Q: What does ωB97X-D3(BJ) give for gaseous GaMe(OMe)⁺ (singlet, cation of: methoxo(methyl)gallium)?
A: The Ga Hirshfeld charge is 0.93 e, the Hirshfeld charge of the methyl ligand is 0.12 e and the Hirshfeld charge on the methoxy ligand is -0.05 e.

Q: What does ωB97X-D3(BJ) give for gaseous GaH2(NMe2)⁺ (doublet, cation of: (dimethylamido)dihydridogallium)?
A: The Ga Hirshfeld charge is 0.65 e, the net Hirshfeld charge on each monatomic H ligand of the central Ga is -0.06 e, the Hirshfeld charge of the dimethylamido group is 0.47 e, the Hirshfeld atomic spin population of gallium is 0.04, the Hirshfeld atomic spin population of each lone hydrogen atom on the central gallium is 0 and the Hirshfeld spin density on the NMe2 ligand is 0.96.